Calculated properties

1. beta-trisilicon tetranitride, Oᵢ–Hf(Si) pair, charge-state-specific ground-state geometry: HSE06 (remark: it may have changed its form; not checked against measurements) change in formation energy at -2% biaxial strain in the (001) plane (charge -2, Fermi level at the valence band top) 415 meV
2. otherwise H-passivated Si(110) surface, reaction Si2H6(g) → Si2H5* + H* (dissociative adsorption) at two top atoms that face each other across a trough (bare Si and bare Si), 1.25 nm² surface cell: RPBE//r²SCAN+rVV10 (remark: r2SCAN+rVV10 missed its lab check on barriers; a barrierless path may exist) activation barrier (from the adsorbed state) 0.28 eV, transition-state energy (relative to the separated reactants) 0.45 eV, reverse barrier 2.22 eV, overall barrier (largest rise from any state to a later one) 0.45 eV
3. m-hafnium(IV) oxide, Ti(Hf)–Mg(Hf) pair, M_tot = 0 μ_B at q = -2, M_tot = 1 μ_B at q = -3: r²SCAN + one-dimensional multiphonon theory with HSE06 coupling (remark: the pair isn't bound at some charges; such values missed their lab check badly, and real capture can be far faster) direct multiphonon capture cross-section at 300 K (electron capture at charge -2) 1.8e-19 cm²
4. gallium monophosphide, Ge(P), M_tot = 1 μ_B at q = 0, M_tot = 0 μ_B at q = -1: HISS + one-dimensional multiphonon theory with HSE06 coupling (remark: from an extrapolated curve; near or past the s-wave limit, so it only shows fast capture; such values missed their lab check badly, and real capture can be far faster) direct multiphonon capture cross-section at 300 K (hole capture at charge -1) 3.7e-13 cm²
5. a-InZnO (In:Zn = 5:1), In atom (with a share of the trapped electrons; neighbours O at 2.19, 2.24, 2.28 and 2.38 Å; nearest metal In at 2.81 Å; 2.91 Å from the defect) at interstitial H (charge -1; as a hydroxyl; nearest metals Zn at 2.4 Å, In at 2.6 Å, In at 2.9 Å, In at 3.0 Å and In at 3.0 Å): HSE06 on r²SCAN geometries (remark: such values missed their lab check, which had only other elements; a learned potential made the glass; the structure isn't a minimum in HSE06; it may ionize in a larger cell; metals trap two of the electrons, and in HSE06 such forms are almost never as stable as charge +1; includes a lasting rearrangement of the glass) quadrupole coupling C_Q of ¹¹⁵In -258 MHz, field-gradient asymmetry η 0.54
6. InAlP2 (P-4m2) with Si on 12.5% of the In sites (1.4×10²¹ cm⁻³), ordered alloy, periodic array of neutral dopants, at the undoped r2SCAN lattice, no spin-orbit coupling: TASK on r²SCAN geometries (remark: the same calculation in HSE06 missed its lab check) optical effective mass along c (undoped host with as many electrons in rigid bands) 0.381 m_e, optical effective mass perpendicular to c (undoped host with as many electrons in rigid bands) 0.504 m_e
7. O vacancy with added H near the interface of SiO₂ on Si₀.₇₅Ge₀.₂₅(001) strained to Si, a-SiO₂ side of interface 1, d = 0.4 Å: HSE06 (remark: one site in one model; its depth differs with its charge; not checked against measurements) binding energy (positive if bound) relative to interstitial H 5.4 Å into the amorphous SiO2 (Fermi level at mid-gap of Si0.75Ge0.25) 1.03 eV, binding energy (positive if bound) relative to interstitial H 5.4 Å into the amorphous SiO2 (Fermi level at the CBM of Si0.75Ge0.25) 0.72 eV
8. silicon vacancy close to the interface between an Al₂O₃ overlayer and 4H-SiC(0001), in 4H-SiC, 4.0 Å from C-face Al₂O₃/4H-SiC(0001̄) interface 2, site coordinated by 4 C: r²SCAN (remark: one site in one model; the defect moves or rebonds away from this site; includes a wider rearrangement of the stack; involves a charge that breaks a bond of the interface's own; not converged with the cell's size; a broken-symmetry spin state; the same calculation in HSE06 missed its lab check) effective correlation energy U (charge -1) -0.37 eV, effective correlation energy U (charge -2) -0.94 eV
9. the reaction Pt(CH3)3(Cp)* → Pt(cyclo[CCHCHCHCH])(CH3)3* + H* on Si-terminated PtSi(011) (axes b < a < c) precovered with 3.8 N(CH3)2 per nm², 1.58 nm² cell: harmonic transition-state theory on r²SCAN+rVV10//rev-vdW-DF2 (remark: the same calculation in rev-vdW-DF2 missed its lab check on clean surfaces' barriers; may be too fast, as any rise to the separated fragments isn't counted) log10 of the forward rate constant in s⁻¹ (200 °C) 4.5, log10 of the forward rate constant in s⁻¹ (300 °C) 5.8, log10 of the forward rate constant in s⁻¹ (400 °C) 6.7, log10 of the reaction probability per collision from the gas (300 °C, if the layer doesn't block it) -7.6
10. a-InGaO (In:Ga = 3:1), In atom (neighbours O at 2.04, 2.15, 2.17, 2.21 and 2.27 Å; nearest metal Ga at 2.97 Å; 2.4 Å from the defect) at an O vacancy (charge +2; the missing O was bonded to 2 In and 1 Ga; nearest metals In at 2.3 Å, Ga at 2.3 Å, In at 2.4 Å, Ga at 3.2 Å and In at 3.4 Å): HSE06 on r²SCAN geometries (remark: such values missed their lab check, which had only other elements; a learned potential made the glass; includes a lasting rearrangement of the glass) quadrupole coupling C_Q of ¹¹⁵In 366 MHz, field-gradient asymmetry η 0.57
11. grain boundary diffusion of Co along the Σ5 (210)[001] symmetric tilt grain boundary in fcc Rh: r²SCAN (remark: this method missed its lab check) migration barrier of the pair of substitutional Co and a vacancy on Rh sites (along [001]) 1.23 eV, migration barrier of the pair of substitutional Co and a vacancy on Rh sites (along [1-20]) 1.58 eV, migration barrier of the Co interstitial or interstitialcy (along [001]) 1.24 eV, migration barrier of the Co interstitial or interstitialcy (along [1-20]) 1.80 eV
12. the gas-phase protolysis Ru(MeCp)2 + CH3OH → Ru(CH3O)(MeCp) + MeCpH, MeCpH: 1-methylcyclopentadiene: PW6B95-D3(BJ)//ωB97X-D3(BJ) (remark: the same calculation in ωB97M-V missed its lab check on activation energies; the saddle lies below the separated products) activation enthalpy at 298 K (from separated reactants, singlet path) 200.9 kJ/mol
13. ZnEt2 adsorbed on bare Nb(110), coverage 0.81 per nm², reacted: split into ZnC2H5 (on Nb) and C2H5 (on Nb), 1 Zn-C bond opened: vdW-DF2 (remark: the same calculation in r2SCAN+rVV10 missed its lab check; other products may be lower) reactive adsorption energy from the gas (negative if exothermic) -1.69 eV
14. fluorine-passivated β-Ga₂O₃(010) with 11.6 fluorine atoms per nm², ligand transfer F* + SiBr4 → Br* + SiFBr3, which hands Br to a top Ga atom (originally bonded to 3 F and 2 O), 1.37 nm² surface cell: rev-vdW-DF2//r²SCAN+rVV10 (remark: r2SCAN+rVV10 missed its lab check on barriers; a more strongly bound state lies off this path; the saddle covers only part of the step; the surface is metastable, as it has a lower form) overall barrier (largest rise from any state to a later one, desorption included) 0.66 eV
15. Mo(NH₃)I₃* dissociation to Mo(NH₂)I₃* and H* on the Mo/N termination of β-Mo₂N(001): harmonic transition-state theory on optB88-vdW//rev-vdW-DF2 (remark: the same calculation in rev-vdW-DF2 missed its lab check on barriers; the program warned about an electronic state; close to its periodic image, so may depend on the cell's size; only an estimate, as no saddle converged) log10 of the backward rate constant in s⁻¹ (300 °C, per site at unit coverages) -4.0
16. amorphous InGaZnO₄ surface at a coverage of 6.9 OH per nm², N atom (in C6H18N3Ta; bonded to 2 C and Ta; N-C 1.45 Å, N-Ta 1.99 Å; one of 2 alike) of the adsorbed product of the step O-H* + O-Ta(NMe2)4* → (O)2Ta(NMe2)3* + HNMe2 (earlier: Ta(NMe2)5 binds at O-H and loses NMe2 as HNMe2), adsorbate coverage of 0.86 per nm²: r²SCAN ΔSCF on r²SCAN+rVV10 geometries (remark: not checked against measurements; one small patch, and a learned potential made the glass; the surface is metastable, as it has a lower form; the product may have lower forms) core-level N 1s binding-energy shift (relative to N bonded to 2 C and Ta in gaseous Ta(NMe2)5, a mean over 5 such atoms) 0.43 eV, initial-state part of the N 1s shift (relative to N bonded to 2 C and Ta in gaseous Ta(NMe2)5, a mean over 5 such atoms) 1.24 eV, final-state (screening) part of the N 1s shift (relative to N bonded to 2 C and Ta in gaseous Ta(NMe2)5, a mean over 5 such atoms) -0.81 eV